| Formula | Space group | Case | Functional | Band-gap energy of the bands employed, from HSE06 with spin-orbit coupling (SOC) [eV] |
|---|---|---|---|---|
| NaSn₃P₃ | Pmc2₁ | temperature: 300, bands: hse06, carriers: holes, doping: 19 | r2SCAN's bands fitted to HSE06's (with spin-orbit coupling) | 1.67 |
| Ag₂InGaTe₃Se | P1 | temperature: 900, bands: hse06, carriers: holes, doping: 19 | r2SCAN's bands fitted to HSE06's (with spin-orbit coupling) | 0.89 |